Crystal  Symmetry  Case  Functional  Result
CaIrNiP2  I-4m2  Te substituting for P, 1 in 10  DFT-LDA  average DOS within approximately ±0.4 eV of the Fermi level 0.482 states/eV per atom
Ba1 H1 O2 V1  Pmmm  nitrogen-on-oxygen substitution (N_{O}), on 1 of 12 sublattice sites  DFT (PBEsol)  average DOS within approximately ±0.4 eV of the Fermi level 0.397 states/eV per atom; electron spin polarization in an energy window around EF 49.16 %; net spin magnetization integrated over the cell 10.22 μ_B; max. atomic spin moment ms 1.420 μ_B
Sc2 Se1  P3̄m1  phosphorus-on-selenium substitution (P_{Se}), on 1 of 9 sublattice sites  DFT (PBEsol)  average DOS within approximately ±0.4 eV of the Fermi level 1.108 states/eV per atom
Au8In2SnPbSb4  Cmmm  -  r2SCAN meta-GGA  average DOS within approximately ±0.4 eV of the Fermi level 0.415 states/eV per atom; energy of mixing ΔE_mix (reference states: Au₄InSnSb₂ and Au₄InPbSb₂, both in space group I4/mmm) -1.837 meV per atom
Bi3 Y4  I4̄3d  neutral antisite bismuth on the yttrium sublattice (Bi_{Y}), 28-atom supercell  LAK  average DOS within approximately ±0.4 eV of the Fermi level 0.790 states/eV per atom
Ba3 Ga2 In3  P6₃/mmc  neutral gallium-site vacancy (V_{Ga}), 32-atom supercell  DFT (PBEsol)  average DOS within approximately ±0.4 eV of the Fermi level 0.555 states/eV per atom
Cr4 Sc1 W1  F4̄3m  -  AM05  average DOS within approximately ±0.4 eV of the Fermi level 0.769 states/eV per atom
Ir1 O4 Ru1  Cmmm  nitrogen-on-oxygen substitution (N_{O}) (next to 2 Ir and 1 Ru), on 1 of 16 sublattice sites  HSE06 hybrid DFT  average DOS within approximately ±0.4 eV of the Fermi level 0.270 states/eV per atom
P2 Pd7 Sc1  I4/mmm  -  r2SCAN+rVV10  average DOS within approximately ±0.4 eV of the Fermi level 0.355 states/eV per atom
Rh3 Ti1  Pm3̄m  -  r2SCAN meta-GGA  average DOS within approximately ±0.4 eV of the Fermi level 0.845 states/eV per atom
Bi1 Ga1 In3 Sn3  Pmm2  -  DFT (PBEsol)  average DOS within approximately ±0.4 eV of the Fermi level 0.477 states/eV per atom
S8 Sc6 Zr1  Fm3̄m  selenium-on-sulfur substitution (Se_{S}) (6-fold site), on 1 of 32 sublattice sites  DFT-LDA  average DOS within approximately ±0.4 eV of the Fermi level 0.523 states/eV per atom